Q: What does DFT (LDA) give for a (1 1 0)-oriented surface of Pb$_{2}$CdSeTe$_{2}$ (space group #12) (8.3 Å thick film)?
A: The E$_{vac}$ − E$_{VBM}$ is 4.93 eV.

Q: What does rev-vdW-DF2 give for a sheet of Lu2CAt2 (space group P-3m1) (1 layer)?
A: The E$_{vac}$ − E$_{VBM}$ is 4.24 eV.

Task: estimate the HSE03 result for the (010) surface of Ga4BNP4 (space group Cm) (5.4 Å film).
Answer: E$_{vac}$ − E$_{VBM}$ 5.76 eV

Task: estimate the DFT (LDA) result for a (1 0 0)-oriented surface of K2NiF4-type Ca$_{2}$SiO$_{4}$ (7.1 Å thick film).
Answer: E$_{vac}$ − E$_{VBM}$ 4.19 eV

Q: What does hybrid DFT (HSE06) give for a (0 0 1)-oriented surface of SnGe$_{5}$ (space group #11) (H-passivated thin film, t = 10.1 Å)?
A: The E$_{vac}$ − E$_{VBM}$ is 4.69 eV.

Task: estimate the DFT (r2SCAN) result for a (1 0 0)-oriented surface of KAuTe$_{2}$ (space group #127) (4.0 Å thick film).
Answer: E$_{vac}$ − E$_{VBM}$ 5.17 eV

Q: What does DFT (LDA) give for a (1 0 0)-oriented surface of ordered Hg$_{0.5}$Zn$_{0.5}$Te (space group #31) (8.9 Å thick film)?
A: The E$_{vac}$ − E$_{VBM}$ is 5.28 eV.

Task: estimate the DFT (r2SCAN) result for a (0 1 0)-oriented surface of beta-YF3-type GdF$_{3}$ (3.5 Å thick film).
Answer: E$_{vac}$ − E$_{VBM}$ 9.39 eV